H-covered Si(111), reaction BCl3(g) + H* → BCl2* + HCl(g) (exchange with a surface group; the two bonds swap partners) at a surface Si atom, 1.15 nm² cell by r2SCAN+rVV10 -> length of the new B-Si bond in the product 2.02 Å
dimerized Si0.5Ge0.5(100)-2×1 with one H adsorbed at each end of every dimer, reaction Si-H* + BCl3 → Si-BCl2* + HCl (ligand exchange on a hydrogen-ended surface), lateral cell area of 1.22 nm² by r2SCAN+rVV10 (remark: one random arrangement of the alloy) -> length of the new B-Si bond in the product 2.00 Å
clean Si(001)-(2×1) with a single substitutional Sb in the top layer, at the nearest equivalent site not directly bonded to the reaction site, reaction BH3(g) → BH2* + H* (dissociative adsorption) at the two atoms of one dimer (bare Si and bare Si), lateral cell area of 2.36 nm² by r2SCAN+rVV10 -> length of the new B-Si bond in the product 1.94 Å, length of the new H-Si bond in the product 1.50 Å
otherwise H-covered 4H-SiC(0001), reaction BH3(g) → BH2* + H* (dissociative adsorption) at two neighbouring top atoms (bare Si and bare Si), 0.98 nm² cell by r2SCAN+rVV10 -> length of the new B-Si bond in the product 2.03 Å, length of the new H-Si bond in the product 1.50 Å